{"formula": "rhombohedral Lu5C", "sg": "R-3m", "xc": "GGA-PBEsol", "density of electronic states g(E) within roughly 0.2 eV on either side of the Fermi level [states/eV per atom]": 1.002, "Voigt–Reuss–Hill shear modulus [GPa]": 30.79, "Hill-averaged Young's modulus [GPa]": 78.18, "elastic tensor component C11 [GPa]": 121.8, "elastic tensor component C12 [GPa]": 39.68, "elastic tensor component C13 [GPa]": 18.64}
{"formula": "GeTi2SiSb2", "sg": "P-4m2", "xc": "r²SCAN", "density of electronic states g(E) within roughly 0.2 eV on either side of the Fermi level [states/eV per atom]": 0.430, "ħω_p (directional average) [eV]": 4.001, "bare in-plane plasma frequency ω_p,ab [eV]": 4.601, "intraband plasma frequency ω_p (E ∥ c) [eV]": 2.387, "orientation-averaged ρλ product [10⁻¹⁶ Ω m²]": 16.78, "ρλ perpendicular to the c-axis [10⁻¹⁶ Ω m²]": 12.77}
{"formula": "tetragonal Nb2Ni", "sg": "I4/mcm", "xc": "HSE12", "density of electronic states g(E) within roughly 0.2 eV on either side of the Fermi level [states/eV per atom]": 0.773, "Voigt–Reuss–Hill shear modulus [GPa]": 57.05, "Hill-averaged Young's modulus [GPa]": 157.2, "elastic tensor component C11 [GPa]": 293.4, "elastic tensor component C12 [GPa]": 212.2, "elastic tensor component C13 [GPa]": 138.9}
{"formula": "Co3In2B2", "sg": "Cmmm", "xc": "r2SCAN+rVV10", "density of electronic states g(E) within roughly 0.2 eV on either side of the Fermi level [states/eV per atom]": 0.303, "spin polarisation near the Fermi level [%]": -15.52, "maximum atom-resolved spin moment [Bohr magnetons]": 1.205}